{"formula": "(-111) face of monoclinic-phase HfO2 hydroxylated to 2.3 terminal and 2.3 bridging OH nm⁻² with 2.3 coadsorbed H2O nm⁻²", "case": "Al atom (in C4H10AlO; bonded to O and C, and to 2 O of the surface) of the adsorbed product of the step O-H* + AlMe2(OiPr) → O-AlMe(OiPr)* + CH4, adsorption density 0.76 nm⁻²", "xc": "r2SCAN ΔSCF on r2SCAN+rVV10 geometries", "remark": "its lab check passed, but had no case like this; its calibration, in a metal, may not carry over; the product may have lower forms", "core-level Al 2p3/2 binding energy (from the vacuum level of the adsorbate-free surface, calibrated to one measured line) [eV]": 78.83}
{"formula": "α-quartz SiO2", "sg": "P3221", "case": "Sn on Si's site next to interstitial Li, charge 0, spin 1/2, about C1 symmetry, nucleus: O with 1 Si at 1.59 Å and 1 Sn at 1.96 Å, 1.96 Å from the atom with the most spin", "xc": "r2SCAN on HSE06 geometries", "quadrupole coupling eQVzz/h of ¹⁷O [MHz]": -4.12, "net spin on the atom (in its Voronoi cell) [electrons]": 0.102}